LiCoMnF6 (R3) was studied in r2SCAN+U, where its density equals 3.82 g/cm^3.